Simulation summary

MgY3Ir2RhZn2 in Amm2, neutral Rh-on-Y antisite (site 1 of 2), 36-atom cell / HSE06 hybrid DFT / density of states within about 0.4 eV of the Fermi level: 0.356 states/eV per atom
Y3RhAl3Sn2 in P31m, No. 157, neutral native yttrium interstitial (Y_i), vs. pure elements, 27 atoms/cell / optB88-vdW (remark: doubtful: it includes the strain energy of another functional's geometry) / formation energy: 3.4 eV
MgSiO3 post-perovskite in Cmcm, No. 63, selenium replacing silicon (Se_Si), Se doping level: 16.7% / DD-r2SCANH / calculated widest gap near the Fermi level: 5.388 eV / calculated gap between filled and empty levels: 5.388 eV [expt.: undoped MgSiO3 (enstatite, Pbca): band gap 8.8 eV (300 K, normal-incidence specular reflectance)]
Nb2Ni2GeSi in Pmc21, (010) surface, 7.1 Å film / r2SCAN meta-GGA / mean distance to the nearest neighbour: 2.405 Å / distance between the film's outermost nuclei: 5.831 Å / shortest distance between two atoms: 2.273 Å
filled skutterudite NdFe4P12 / optPBE-vdW / density of states within about 0.4 eV of the Fermi level: 0.879 states/eV per atom / spin polarisation near the Fermi level: 27.37 % / largest spin moment on one atom: 2.910 μB
1T'-TaTe2, antimony replacing tellurium (Sb_Te) (site 3 of 3), 1/18 substitution / PET-OMat-S (machine-learned potential) (remark: doubtful: it includes the strain energy of another functional's geometry) / substitution energy: 1.0 eV
TiPd2Sb in P4/mmm, Ge substituting for Sb, 1 in 8 / rMS-RPBEl (remark: doubtful: it includes the strain energy of another functional's geometry) / substitution energy: 0.1 eV
MgSc14Hf in P4/mmm, No. 123, neutral scandium vacancy (V_Sc) (site 3 of 5), vs. pure elements, 32 atoms/cell / HSE06 hybrid DFT (remark: doubtful: it includes the strain energy of another functional's geometry) / formation energy: 1.8 eV